formula; space group; system; functional; remark; result
VTaSi; P6̄2m, No. 189; neutral vanadium on the Ta site, 27-atom cell; GGA-PBEsol; -; "electronic DOS in a window of about ±0.4 eV centered on the Fermi energy 0.936 states/eV per atom; spin polarisation near the Fermi level -3.16 %; total spin magnetic moment of the cell 3.392 Bohr magnetons; largest atomic spin magnetic moment 0.348 Bohr magnetons"
InAlGaPdIr₂Ta₃; Pm, No. 6; -; PET-OMAD-S (machine-learned potential); -; volume per atom 15.9 Å³/atom
LiAs; P2₁/c, No. 14; (100) surface, 10.2 Å film; GGA-PBEsol; -; surface energy γ 0.29 J m⁻²
GaInCu₂Se₄; I4̄, No. 82; -; MS2; -; heat of formation -0.33 eV/atom
MgK₂H₃F; Immm, No. 71; (001) surface, 13.3 Å film; r2SCAN+D4; -; ionization potential (IP) 3.87 eV
Sn₃CuAg₁₁Sb; Pmm2, No. 25; -; optB88-vdW; -; electronic DOS in a window of about ±0.4 eV centered on the Fermi energy 0.263 states/eV per atom
Zn₆Cu₅Pt; Immm, No. 71; -; SG4; -; electronic DOS in a window of about ±0.4 eV centered on the Fermi energy 0.276 states/eV per atom
SnAg₂S₂Se; Cmc2₁, No. 36; (100) surface, 6.1 Å film; GGA-PBEsol; -; ionization potential (IP) 5.71 eV
H₂MnP₂O₇; C2/c, No. 15; Au_{Mn}, 1 in 4; r²SCAN; -; "a 7.147 Å; cell length b 7.846 Å; unit cell dimension c 9.613 Å; mean distance between the dopant and its 6 nearest neighbours 2.559 Å; relative change in volume per atom 2.461 %"
Cu₈Fe; I4/mmm, No. 139; (110) surface, 10.7 Å film; HSE06; "not the ground state; doubtful: it includes the strain energy of another functional's geometry"; surface energy γ 1.30 J m⁻²
WNiO₄; P2₁/c, No. 14; (001) surface, 5.0 Å film; r2SCAN+SOC; -; magnetization M 0.33 Bohr magnetons per atom
In₄Ag₂RhBa; R3̄m, No. 166; (112̄0) surface, 4.6 Å film; HSE06; -; computed bandgap 0.00 eV
AgBr₃; R3̄m, No. 166; -; PET-OMat-S+D3(BJ) (machine-learned potential); -; volume per atom 30.4 Å³/atom
MoWNb₂Si₈; Cmm2, No. 35; neutral W_{Si} (next to 1 Mo, 4 Nb and 5 Si), 36-atom cell; SG4; -; electronic DOS in a window of about ±0.4 eV centered on the Fermi energy 0.288 states/eV per atom
In₄P₂AsSb; P3m1, No. 156; (112̄0) surface, 10.7 Å film; HISS; -; computed min. direct gap 1.567 eV
In₂AsBi; I4̄2d, No. 122; (110) surface, 6.9 Å film; HSE06; -; computed min. direct gap 0.874 eV
InZnLa; P6₃mc, No. 186; Pb_{In}, 1 in 8; HSE06; -; electronic DOS in a window of about ±0.4 eV centered on the Fermi energy 0.324 states/eV per atom
Ga₈P₃As₅; P2, No. 3; neutral Ga_{As} (site 2 of 3), 32-atom cell; r²SCAN; doubtful: the moment doesn't fit the electron count, so bands are partly filled on this k-mesh; "total spin magnetic moment of the cell 1.037 Bohr magnetons; largest atomic spin magnetic moment 0.137 Bohr magnetons"
rhombohedral BiAlO3; R3c; V substituting for Bi, 1 in 8; PBEsol+DMFT; -; "largest paramagnetic-state d-shell local moment at long times 1.987 Bohr magnetons; highest instantaneous on-site magnetic moment of the d electrons 2.159 Bohr magnetons"
L12 Au₃Pt; Pm3̄m, No. 221; -; EAM (force field); -; bulk modulus 142 GPa
LiP; P2₁/c, No. 14; (010) surface, 12.3 Å film; PET-MAD-S 1.6 (machine-learned potential); -; surface energy γ 0.76 J m⁻²
Pd₂LaSbP; Cmme, No. 67; Cu_{Pd} (5-fold site), 1 in 12; GGA-PBEsol; -; substitution energy 0.97 eV
SrAg2S2; P-3m1; Pb substituting for Sr, 1 in 9; DD-RSH-CAM; -; "computed widest band gap in the vicinity of the Fermi level 2.607 eV; computed HOMO-LUMO gap 2.607 eV"
ZnMgSSe; Pm, No. 6; I_{Se} (site 4 of 4), 1 in 8; GGA-PBEsol; doubtful: the moment doesn't fit the electron count, so bands are partly filled on this k-mesh; "computed widest band gap in the vicinity of the Fermi level 1.222 eV; computed HOMO-LUMO gap 0.000 eV"
Sn₂Cd₂MgSe₅; R3m, No. 160; -; r²SCAN; doubtful: it includes the strain energy of another functional's geometry; heat of formation -0.69 eV/atom
Ga₂AuBa; -; (112̄0) surface slab, about 9 Å thick (on the ordered crystal's own axes), with In for the outermost Ga; GGA-PBEsol; -; "average distance from each atom to its closest neighbor 2.797 Å; height difference Δz between the highest and lowest atoms 7.236 Å; distance from a substituted site to the nearest host atom in the film 2.662 Å"
Ir₈Mg; -; (110) surface slab, about 12 Å thick ({100} on the underlying cubic axes), with Pt for the outermost Ir; r²SCAN; -; computed bandgap 0.00 eV
CuNiY; Pmma, No. 51; -; optPBE-vdW; -; electronic DOS in a window of about ±0.2 eV centered on the Fermi energy 0.634 states/eV per atom
Ta2AlC MAX phase; P63/mmc; (11-20) surface, 7.7 Å film; HSE06; -; work function 3.74 eV
BaIrO4; C2/c; -; MACE-MPA-0 (machine-learned potential); doubtful: it relaxed to a cell whose proportions differ from the given one's by over 8%; volume per atom 17.9 Å³/atom
WV₆Si; Pm3̄, No. 200; neutral v_{V}, 32-atom cell, from the pure elements; r²SCAN; -; energy of formation 3.08 eV
Ca3InN3; Cmcm; (001) surface, 7.5 Å film; HSE06; -; computed bandgap 1.16 eV